{"formula": "hydroxylated (-111) surface of monoclinic HfO2 with 2.3 terminal and 2.3 bridging OH groups per nm²", "case": "surface Hf atom (bonded to 6 O, and to S of the adsorbate; 1.8 Å below the adsorbate-free surface's top heavy atom) beside intact adsorbed H2S, surface concentration Γ = 0.76 nm⁻²", "xc": "HSE06 ΔSCF on r²SCAN+rVV10 geometries", "remark": "its lab check passed, but had no case like this; less sure for a transition metal in a compound", "XPS chemical shift of Hf 4f7/2 from the substrate component [eV]": 0.12}